Calculated properties

Compound, Symmetry, Method, Eb (lowest direct exciton) [eV], Spectral position of the lowest-energy bright exciton [eV], n_BSE(589 nm)
MnO6SrW, "P312, no. 149", evGW0+BSE, 1.485, 2.918, 2.291